{"compound": "LiHg2 intermetallic", "space_group": "I4/mmm", "method": "the bands' velocities (r2SCAN, with PBEsol's spin-orbit correction)", "plasma energy in r2SCAN, with any correction for spin-orbit coupling [eV]": 6.09}
{"compound": "ullmannite-type PdSbTe", "system": "spin-orbit: if heavy", "method": "the bands' velocities (r2SCAN, with PBEsol's spin-orbit correction)", "plasma energy in r2SCAN, with any correction for spin-orbit coupling [eV]": 3.59}
{"compound": "Hf6C", "space_group": "P-3m1", "system": "spin-orbit: if heavy", "method": "the bands' velocities (r2SCAN, with PBEsol's spin-orbit correction)", "plasma energy in r2SCAN, with any correction for spin-orbit coupling [eV]": 3.29}
{"compound": "NaAuSb", "space_group": "F-43m", "method": "the bands' velocities (r2SCAN, with PBEsol's spin-orbit correction)", "plasma energy in r2SCAN, with any correction for spin-orbit coupling [eV]": 5.14}
{"compound": "LaPtGa3 intermetallic", "space_group": "I4mm", "method": "the bands' velocities (r2SCAN, with PBEsol's spin-orbit correction)", "plasma energy in r2SCAN, with any correction for spin-orbit coupling [eV]": 4.53}
{"compound": "hafnium zirconium carbide (HfZr2C2)", "space_group": "C2/c", "method": "the bands' velocities (r2SCAN, with PBEsol's spin-orbit correction)", "plasma energy in r2SCAN, with any correction for spin-orbit coupling [eV]": 3.66}
{"compound": "LuNi2B2C", "space_group": "I4/mmm", "method": "the bands' velocities (r2SCAN, with PBEsol's spin-orbit correction)", "plasma energy in r2SCAN, with any correction for spin-orbit coupling [eV]": 4.73}
{"compound": "LiPt3Be2 intermetallic", "space_group": "P4/mmm", "system": "spin-orbit: if heavy", "method": "the bands' velocities (r2SCAN, with PBEsol's spin-orbit correction)", "plasma energy in r2SCAN, with any correction for spin-orbit coupling [eV]": 6.09}
{"compound": "scandium bismuth selenide (Sc4Bi3Se)", "space_group": "P-6m2", "system": "spin-orbit: if heavy", "method": "the bands' velocities (r2SCAN, with PBEsol's spin-orbit correction)", "plasma energy in r2SCAN, with any correction for spin-orbit coupling [eV]": 2.34}
{"compound": "Hf4WN4", "space_group": "I4/m", "method": "the bands' velocities (r2SCAN, with PBEsol's spin-orbit correction)", "plasma energy in r2SCAN, with any correction for spin-orbit coupling [eV]": 3.45}
{"compound": "TaAl2 intermetallic", "space_group": "Pnma", "method": "the bands' velocities (r2SCAN, with PBEsol's spin-orbit correction)", "plasma energy in r2SCAN, with any correction for spin-orbit coupling [eV]": 3.79}
{"compound": "Sn4SbSe7", "space_group": "P-3m1", "system": "spin-orbit: if heavy", "method": "the bands' velocities (r2SCAN, with PBEsol's spin-orbit correction)", "plasma energy in r2SCAN, with any correction for spin-orbit coupling [eV]": 2.01}